Calculated properties

amorphous Al2O3 (7.2 OH per nm²) after chemisorption of Ru(C6H6)(chd) as O-Ru(C6H6)(chd·H)* at O-H* sites, with no ligand released, reaction Ru(C6H6)(chd·H)* + H2 → RuH(C6H6)* + chd·H2, supercell area 1.11 nm², p_gas = 10 Pa
functional: transition-state theory on optB88-vdW//r2SCAN+rVV10
remark: not checked against measurements; a higher saddle may lie on the way; a lower path may exist; one patch of a glass that a learned potential made; the slab has a lower form
log10(net TOF / s⁻¹) at 150 °C, without competing reactions: -11.0
log10(net TOF / s⁻¹) at 250 °C, without competing reactions: -7.3
log10(net TOF / s⁻¹) at 350 °C, without competing reactions: -4.9
log10(net TOF / s⁻¹) at 450 °C, without competing reactions: -3.2

hydroxylated wurtzite ZnO(0001), with 5.6 bridging OH per nm², reaction Hf(NMe2)4 → Hf(NMe2)3* + NMe2* (Hf(NMe2)4 = tetrakis(dimethylamido)hafnium) at a full inhibitor layer of (dimethylamino)trimethylsilane (bound by SiMe3(NMe2) + H* → SiC3H9* + C2H7N; 2.8 per nm²), less one molecule per cell,, 1.44 nm² cell, gas at 10 Pa
functional: transition-state theory on rev-vdW-DF2//r2SCAN+rVV10
remark: not checked against measurements; a lower path may exist; a surface atom is drawn up, over an unknown barrier; from a constrained structure, not a true saddle; other bonds change too; the polar slab has an unscreened field; the top may be a constrained point on the way into the layer; with estimated vibrations
log10(net TOF / s⁻¹) at 150 °C, without competing reactions: -8.6
log10(net TOF / s⁻¹) at 250 °C, without competing reactions: -8.4
log10(net TOF / s⁻¹) at 350 °C, without competing reactions: -8.7

a-HfO2 with a surface OH coverage of 6.7 per nm², reaction O-H* + HfCl4 → O-HfCl3* + HCl at a full inhibitor layer of p-toluidine (bound by toluidine + OH* → C7H8N* + H2O; 4.2 per nm²), supercell area 1.19 nm², p_gas = 10 Pa
functional: transition-state theory on ωB97M-V//r2SCAN+rVV10
remark: not checked against measurements; an unconfirmed saddle; one patch of a glass that a learned potential made; other bonds change too; with estimated vibrations
log10(net TOF / s⁻¹) at 150 °C, without competing reactions: -14.2
log10(net TOF / s⁻¹) at 250 °C, without competing reactions: -11.7
log10(net TOF / s⁻¹) at 350 °C, without competing reactions: -10.0

Cu2O(100) with 5.6 bridging OH per nm² (a model of copper's native oxide), carrying the product of O-H* + Ru(dmpd)2 → O-Ru(dmpd)* + Hdmpd, reaction Ru(dmpd)* + H2 → RuH* + Hdmpd, 1.43 nm² cell, gas at 10 Pa
functional: transition-state theory on HSE06-D3(BJ)//r2SCAN+rVV10
remark: not checked against measurements; a bond of the adsorbed molecule is much longer than in the gas; a spin crossing wasn't calculated; the precursor's own reaction is doubtful; the product can fall back, so it assumes a further step that takes 1 s; the reference surface relaxed to a lower form
log10(net TOF / s⁻¹) at 150 °C, without competing reactions: -9.6
log10(net TOF / s⁻¹) at 250 °C, without competing reactions: -9.7
log10(net TOF / s⁻¹) at 350 °C, without competing reactions: -8.4
log10(net TOF / s⁻¹) at 450 °C, without competing reactions: -5.9

methylated amorphous SiO2 with 2.8 Si-CH3/nm² and 1.4 OH/nm² (model of SiOCH), reaction AlH3(NMe3) → AlH3* + NMe3 (AlH3(NMe3) = trihydrido(trimethylamine)aluminium) at a full inhibitor layer of (dimethylamino)trimethylsilane (bound by SiMe3(NMe2) + H* → SiC3H9* + C2H7N; 0.7 per nm²), supercell area 1.45 nm², p_gas = 10 Pa
functional: transition-state theory on optB88-vdW//r2SCAN+rVV10
remark: not checked against measurements; no saddle was found; one patch of a glass that a learned potential made; the products lie above the transition state; the slab may have a lower form; with estimated vibrations
log10(net TOF / s⁻¹) at 150 °C, without competing reactions: -3.4
log10(net TOF / s⁻¹) at 250 °C, without competing reactions: -2.3
log10(net TOF / s⁻¹) at 350 °C, without competing reactions: -1.6

bare TiN(100) surface, reaction SiMe2(nOct)(NMe2) → SiMe2(nOct)* + NMe2* (SiMe2(nOct)(NMe2) = (dimethylamino)dimethyl(octyl)silane), supercell area 1.78 nm², p_gas = 10 Pa
functional: transition-state theory on optB88-vdW//r2SCAN+rVV10
remark: r2SCAN+rVV10 missed its lab check on sticking probabilities; crowded by its periodic images; the product can fall back, so it assumes a further step that takes 1 s; with estimated vibrations
log10(net TOF / s⁻¹) at 150 °C, without competing reactions: -7.5
log10(net TOF / s⁻¹) at 250 °C, without competing reactions: -6.0
log10(net TOF / s⁻¹) at 350 °C, without competing reactions: -7.1
log10(net TOF / s⁻¹) at 450 °C, without competing reactions: -8.3

clean Ru(0001), reaction HfCl4 → HfCl3* + Cl* at a full inhibitor layer of 1,3-diisopropylimidazol-2-ylidene (bound by IiPr → C9H15N2* + ½ H2; 1.9 per nm²), less one molecule per cell,, supercell area 1.57 nm², p_gas = 10 Pa
functional: transition-state theory on rev-vdW-DF2//r2SCAN+rVV10
remark: not checked against measurements; the product can fall back, so it assumes a further step that takes 1 s; with estimated vibrations
log10(net TOF / s⁻¹) at 150 °C, without competing reactions: -0.1
log10(net TOF / s⁻¹) at 250 °C, without competing reactions: 0.1
log10(net TOF / s⁻¹) at 350 °C, without competing reactions: 0.1

clean Mo(110), reaction Ru(tmm)(CO)3 → Ru(tmm)(CO)3* (between the inhibitors; Ru(tmm)(CO)3 = tricarbonyl(trimethylenemethane)ruthenium) at a full inhibitor layer of bis(dimethylamino)dimethylsilane (bound by SiMe2(NMe2)2 → SiC6H17N2* + ½ H2; 2.0 per nm²), supercell area 1.54 nm², p_gas = 10 Pa
functional: transition-state theory on r2SCAN+rVV10
remark: not checked against measurements; from a constrained structure, not a true saddle; the inhibitors move aside, over an unknown barrier; the top may be a constrained point on the way into the layer; with estimated vibrations
log10(net TOF / s⁻¹) at 150 °C, without competing reactions: 1.0
log10(net TOF / s⁻¹) at 250 °C, without competing reactions: 0.4
log10(net TOF / s⁻¹) at 350 °C, without competing reactions: -0.1

clean W(110), reaction ZrCp(NMe2)3 → C11H22N3Zr* + H* (by C-H scission; ZrCp(NMe2)3 = (cyclopentadienyl)tris(dimethylamido)zirconium) at a full inhibitor layer of butanethiol (bound by BuSH → C4H9S* + ½ H2; 6.1 per nm²), supercell area 1.48 nm², p_gas = 10 Pa
functional: transition-state theory on optB88-vdW//r2SCAN+rVV10
remark: not checked against measurements; from a constrained structure, not a true saddle; the final products' energy is unknown; with estimated vibrations
log10(net TOF / s⁻¹) at 150 °C, without competing reactions: -81.9
log10(net TOF / s⁻¹) at 250 °C, without competing reactions: -67.6
log10(net TOF / s⁻¹) at 350 °C, without competing reactions: -57.9

amorphous Si3N4 with 4.3 NH2 and 4.3 NH per nm², reaction N-[C6H12BO2]* + Ru(EtCp)2 → N-Ru(EtCp)* + [C6H12BO2]EtCp (Ru(EtCp)2 = bis(ethylcyclopentadienyl)ruthenium) at a full inhibitor layer of pinacolborane (bound by HBpin + H* → BC6H12O2* + H2; 1.7 per nm²), 1.16 nm² cell, gas at 10 Pa
functional: transition-state theory on HSE06-D3(BJ)//r2SCAN+rVV10
remark: not checked against measurements; from a constrained structure, not a true saddle; its edge-sharing tetrahedra may be unusually reactive; one patch of a glass that a learned potential made; the final products' energy is unknown; the slab has a lower form; with estimated vibrations
log10(net TOF / s⁻¹) at 150 °C, without competing reactions: -69.3
log10(net TOF / s⁻¹) at 250 °C, without competing reactions: -56.4
log10(net TOF / s⁻¹) at 350 °C, without competing reactions: -47.5

amorphous MoO3 with 4.1 OH per nm² (a model of molybdenum's native oxide), carrying the product of O-H* + MoCl5 → O-MoCl4* + HCl (with that O pulled off the surface), reaction MoOCl4* + H2 → MoHOCl3* + HCl, supercell area 1.46 nm², p_gas = 10 Pa
functional: transition-state theory on optB88-vdW//r2SCAN+rVV10
remark: not checked against measurements; an approximate top, which may be no true saddle; one patch of a glass that a learned potential made; the precursor's own reaction is doubtful; with estimated vibrations
log10(net TOF / s⁻¹) at 150 °C, without competing reactions: -13.4
log10(net TOF / s⁻¹) at 250 °C, without competing reactions: -10.1
log10(net TOF / s⁻¹) at 350 °C, without competing reactions: -7.8
log10(net TOF / s⁻¹) at 450 °C, without competing reactions: -6.2

wurtzite CoO(0001) with 5.7 bridging OH per nm² (a model of cobalt's native oxide), carrying the product of Mo(CO)6 → Mo(CO)5* + CO, reaction Mo(CO)5* + H2 → Mo(CO)5(H2) (which leaves the surface), supercell area 1.40 nm², p_gas = 10 Pa
functional: transition-state theory on optB88-vdW//r2SCAN+rVV10
remark: not checked against measurements; this method nearly closes the oxide's gap
log10(net TOF / s⁻¹) at 150 °C, without competing reactions: -5.2
log10(net TOF / s⁻¹) at 250 °C, without competing reactions: -3.6
log10(net TOF / s⁻¹) at 350 °C, without competing reactions: -2.4
log10(net TOF / s⁻¹) at 450 °C, without competing reactions: -1.6

bare Co(0001), reaction C2H3O2* + H2 → AcOH + H* at a full inhibitor layer of acetic acid (bound by AcOH → C2H3O2* + ½ H2; 6.8 per nm²), 1.47 nm² cell, gas at 10 Pa
functional: transition-state theory on rev-vdW-DF2//r2SCAN+rVV10
remark: r2SCAN+rVV10 missed its lab check on layers' densities and losses; includes a rearrangement of the surface; other bonds change too
log10(net TOF / s⁻¹) at 150 °C, without competing reactions: -0.4
log10(net TOF / s⁻¹) at 250 °C, without competing reactions: 0.2
log10(net TOF / s⁻¹) at 350 °C, without competing reactions: 0.6
log10(net TOF / s⁻¹) at 450 °C, without competing reactions: 0.9

amorphous WO3 with 4.1 OH per nm² (a model of tungsten's native oxide), carrying the product of MoO2(acac)2 → MoO2(acac)* + acac*, reaction MoO2(acac)* + H2 → MoHO2* + Hacac, supercell area 1.46 nm², p_gas = 10 Pa
functional: transition-state theory on optB88-vdW//r2SCAN+rVV10
remark: not checked against measurements; a structure isn't fully relaxed; one patch of a glass that a learned potential made; the precursor's own reaction is doubtful
log10(net TOF / s⁻¹) at 150 °C, without competing reactions: -12.2
log10(net TOF / s⁻¹) at 250 °C, without competing reactions: -8.6
log10(net TOF / s⁻¹) at 350 °C, without competing reactions: -6.6
log10(net TOF / s⁻¹) at 450 °C, without competing reactions: -5.3

NH2/H-terminated Si(100)-(2×1) (one of each per dimer, all NH2 on the same side of the dimer row), reaction [C4H9S]* + Hf(NMe2)4 → NMe2* + [C4H9S]Hf(NMe2)3 (Hf(NMe2)4 = tetrakis(dimethylamido)hafnium) at a full inhibitor layer of butanethiol (bound by BuSH + NH2* → C4H9S* + NH3; 3.4 per nm²), supercell area 1.18 nm², p_gas = 10 Pa
functional: transition-state theory on optB88-vdW//r2SCAN+rVV10
remark: not checked against measurements; with estimated vibrations
log10(net TOF / s⁻¹) at 150 °C, without competing reactions: -21.6
log10(net TOF / s⁻¹) at 250 °C, without competing reactions: -18.5
log10(net TOF / s⁻¹) at 350 °C, without competing reactions: -16.4

bare cubic-phase TaN(100) with a distortion, reaction MoCl5 → MoCl4* + Cl* at a full inhibitor layer of bis(dimethylamino)dimethylsilane (bound by SiMe2(NMe2)2 → SiC4H12N* + C2H6N*; 1.3 per nm²), supercell area 1.54 nm², p_gas = 10 Pa
functional: transition-state theory on optB88-vdW//r2SCAN+rVV10
remark: not checked against measurements; its electronic state is in doubt; the ideal slab's distortion is peculiar to this cell; the product can fall back, so it assumes a further step that takes 1 s; with estimated vibrations
log10(net TOF / s⁻¹) at 250 °C, without competing reactions: -4.5
log10(net TOF / s⁻¹) at 400 °C, without competing reactions: -3.5
log10(net TOF / s⁻¹) at 550 °C, without competing reactions: -2.9